Calculated properties

Formula & Space group & System & Functional & Result \\
\hline
PrRhTe & No. 216 & (100) facet & r2SCAN & surface energy 0.89 J/m2 \\
potassium metaantimonate (KSbO$_3$) & No. 148 & - & r²SCAN+rVV10 & density 4.57 g/cm³; energy above competing phases 12 meV/atom; cohesive energy 4.29 eV/atom \\